Simulation summary

DFT (PBEsol) predicts that Ag1 As1 Ga3 P1 Se2 in P2 (P2 ordering) has a formation energy of -0.4 eV atom⁻¹.

SevenNet-0 (machine-learned potential) gives Hf1 O8 Si1 Sn2 in Pmm2 a formation energy of -2.3 eV atom⁻¹.

SCAN+rVV10 predicts that Cu1 Mn1 Rb1 Te2 in I-4m2 has a formation energy of -0.7 eV atom⁻¹.

SOGGA gives Mn1 Sn1 Te4 Tl2 in I-42m (remark: doubtful: it includes the strain energy of another functional's geometry) a formation energy of -0.1 eV atom⁻¹.

vdW-DF gives Ba3 Ga4 Si2 in C2/m (remark: doubtful: it includes the strain energy of another functional's geometry) a formation energy of -0.5 eV atom⁻¹.

PET-OMat-S (machine-learned potential) predicts that Fe1 Hf2 Mn3 in R-3m has a formation energy of -0.3 eV atom⁻¹.

hybrid DFT (HSE06) predicts that Lu1 Ni1 P2 in P4/nmm has a formation energy of -1.0 eV atom⁻¹.

DFT (PBEsol) gives In2 Mg1 S3 in P-3m1 a formation energy of -0.8 eV atom⁻¹.

DFT (PBEsol) gives Ga2 Ge3 Hf5 in R-3m a formation energy of -0.4 eV atom⁻¹.

optB88-vdW gives Sc2AuIn in P4/mmm a formation energy of -0.7 eV atom⁻¹.

DFT-LDA gives SrB2F8 in P-3m1 (remark: doubtful: it includes the strain energy of another functional's geometry) a formation energy of -3.4 eV atom⁻¹. Measurements on SrB2F8 (phase not stated) find a formation enthalpy of -921 kcal/mol (298 K).

DFT (r2SCAN) gives Ga1 Ge1 Sc1 in Cmcm a formation energy of -0.6 eV atom⁻¹.

WC predicts that O6 Sn1 Ta2 in C2/m (remark: doubtful: it includes the strain energy of another functional's geometry) has a formation energy of -2.6 eV atom⁻¹.

OFR2 gives As3 Cd1 Cs1 Zn3 in Pmm2 a formation energy of -0.3 eV atom⁻¹.

rev-vdW-DF2 predicts that HfZr2NbSe8 in P2/m has a formation energy of -1.2 eV atom⁻¹.

r2SCAN+D3(BJ)-ATM gives C6H8FNO2 in P41 a formation energy of -0.3 eV atom⁻¹.

DFT (r2SCAN) predicts that Pb2 S1 Sn1 Te2 in C2/m (C2/m ordering) has a formation energy of -0.4 eV atom⁻¹.

PET-OMat-S (machine-learned potential) gives Ca2GeP2 in Cmc21 a formation energy of -0.8 eV atom⁻¹.

vdW-DF-cx predicts that InCdGaF6 in P312 (remark: doubtful: it includes the strain energy of another functional's geometry) has a formation energy of -2.3 eV atom⁻¹.

rev-vdW-DF2 gives Nb1 Se2 Te2 Ti1 in P3m1 (remark: doubtful: it includes the strain energy of another functional's geometry) a formation energy of -0.8 eV atom⁻¹.

rSCAN gives Br1 Cl1 Ga2 O6 in R3m (remark: doubtful: it includes the strain energy of another functional's geometry) a formation energy of -0.1 eV atom⁻¹.

rVV10 predicts that C7H5N in Pc has a formation energy of 0.1 eV atom⁻¹.

MACE-MPA-0 (machine-learned potential) gives Cd1 Cu2 La2 Zn1 in P-3m1 a formation energy of -0.3 eV atom⁻¹.

DFT (r2SCAN) predicts that YAgSe2 in C2/m has a formation energy of -1.4 eV atom⁻¹.

hybrid DFT (HSE06) gives Fe1 Zn5 Zr6 in Immm (remark: doubtful: it includes the strain energy of another functional's geometry) a formation energy of -0.2 eV atom⁻¹.

r2SCAN+rVV10 gives Co1 Cr1 Ga1 Ru1 in F-43m a formation energy of -0.1 eV atom⁻¹.

DFT (r2SCAN) predicts that Al3 Ir2 Pt1 in Cmmm has a formation energy of -1.0 eV atom⁻¹.

DFT (PBEsol) gives Cu2 Si1 Sr1 Te4 in I222 a formation energy of -0.4 eV atom⁻¹.

GAM gives Al4 Co1 Rh2 Ru1 in R-3m a formation energy of -0.8 eV atom⁻¹.

r2SCAN-L gives Ag2 Fe1 Sc6 in Amm2 a formation energy of -0.1 eV atom⁻¹.

RPA@PBEsol predicts that Mg1 Rh2 Ta1 in Fm-3m (remark: doubtful: it includes the strain energy of another functional's geometry) has a formation energy of -0.6 eV atom⁻¹.

rSCAN predicts that B2 TiIr (remark: doubtful: it includes the strain energy of another functional's geometry) has a formation energy of -0.8 eV atom⁻¹.